formula, system, theory, remark, result
α-quartz SiO2(10-10) with 7.6 vicinal silanols per nm², "etch step (*O)3SiF + HF(g) + H2O(g) → (*O)2SiF2 + *OH + H2O(g) (HF breaking the Si-O back bond, with H2O as the proton's relay), periodic surface cell, 1.31 nm² in area", rev-vdW-DF2//r2SCAN+rVV10, r2SCAN+rVV10 missed its lab check on barriers; a higher saddle may lie on the way; a lower path may exist; the reference surface relaxed to a lower form, "energy barrier from the adsorbed state 1.77 eV; transition-state energy relative to the separated reactants 0.41 eV; barrier for the reverse step, starting from the adsorbed products 0.68 eV"
otherwise Cl-covered Si(001)-2×1, "reaction H* + H* → H2(g) (recombinative desorption) at the two atoms of one dimer (Ge-H and Ge-H), 2.36 nm² cell", ωB97M-V//r2SCAN+rVV10 with a CCSD(T) cluster correction, r2SCAN+rVV10 missed its lab check on barriers, activation energy Ea 2.53 eV; ΔE‡_rev (adsorbed products) 1.02 eV
"half-OH, half-H terminated Si(100)-(2×1) surface (one of each per dimer, every OH on the same side of the row)", "etch step (*Si)2(*SiH)Si(OH) + HF(g) + H2O(g) → (*Si)(*SiH)SiF(OH) + *SiH + H2O(g) (HF breaking the Si-Si back bond, with H2O as the proton's relay), periodic surface cell, 1.18 nm² in area", HSE06-D3(BJ)//r2SCAN+rVV10 with a ωB97M-V cluster correction, r2SCAN+rVV10 missed its lab check on barriers; a higher saddle may lie on the way, "energy barrier from the adsorbed state 1.86 eV; transition-state energy relative to the separated reactants 0.54 eV; barrier for the reverse step, starting from the adsorbed products 2.06 eV"
clean W(110), "reaction Hf(NEtMe)4 → Hf(NEtMe)3* + NEtMe* (Hf(NEtMe)4 = tetrakis(ethylmethylamido)hafnium) at a full inhibitor layer of butanethiol (bound by BuSH → C4H9* + S* + ½ H2; 2.7 per nm²), 1.48 nm² of surface per supercell", optB88-vdW//r2SCAN+rVV10, "not checked against measurements; its electronic state is in doubt; the inhibitors move aside, over an unknown barrier", reaction barrier from the adsorbed state 2.21 eV